With ωB97X-D3(BJ), we obtain for the reactant complex (RC) for the ligand-exchange reaction ScH2Cl + SiH4 → ScH3 + SiH3Cl in the gas phase (in the singlet electronic state) a r_Sc–Cl (bond cleaved in the reaction) of 2.30 Å, a Mayer bond index of the Sc-Cl bond that the reaction cleaves of 1.01, a r_Si–H (bond cleaved in the reaction) of 1.51 Å, a Mayer bond index of the Si-H bond that the reaction cleaves of 0.78, a separation of the scandium and hydrogen atoms between which the reaction forms a bond of 2.21 Å and a Sc–H Mayer BO (bond made in the reaction) of 0.17.